Simulation summary

Crystal & Symmetry & System & Functional & Remark & Formation energy [eV] \\
\hline
rhombohedral CrF$_3$ (chromium trifluoride) & R-3c & $\mathrm{H_{i}}^{0}$, 32-atom cell, Cr-rich growth conditions & revPBE & doubtful: it includes the strain energy of another functional's geometry & 1.5 \\